Computed values

## a shorted capacitor of polar (Pca21) ZrO2 (001) between N-ended ZrN(111) electrodes, 8 cation planes thick, rock-salt ZrN strained to fit the film, single domain, polarization counted from cubic fluorite, at the interface that the polarization points toward
r²SCAN+rVV10 results
remark: not checked against measurements; the electrode is strained by up to 6.2%; an electrode reconstructed; an interface reacted; the film reconstructed here
2D density of Zr(film)···N(electrode) close contacts: 10.0 per nm²
minimum distance between Zr in the film and N in the electrode: 2.00 Å
average length of interfacial contacts between Zr atoms of the film and N atoms of the electrode: 2.21 Å
2D density of O(film)···Zr(electrode) close contacts: 11.3 per nm²
minimum distance between O in the film and Zr in the electrode: 2.07 Å
average length of interfacial contacts between O atoms of the film and Zr atoms of the electrode: 2.24 Å